crystal, system, method, remark, N_contacts/A for O(film)–Re(electrode) [per nm²], smallest interatomic separation between film-side O and electrode-side Re [angstrom], "avg. contact length, film O to electrode Re [angstrom]", N_contacts/A for Hf(film)–Re(electrode) [per nm²], smallest interatomic separation between film-side Hf and electrode-side Re [angstrom], "avg. contact length, film Hf to electrode Re [angstrom]"
ferroelectric Pca2_1 Hf0.5Zr0.5O2(111) film sandwiched between Re(0001) electrodes under short-circuit conditions, "6 cation planes thick, ordered alloy, hcp Re strained to fit the film, abrupt single-domain model, polarization counted from cubic fluorite, at the interface that the polarization points toward", r2SCAN+rVV10, not checked against measurements, 6.6, 2.07, 2.13, 13.3, 2.98, 3.35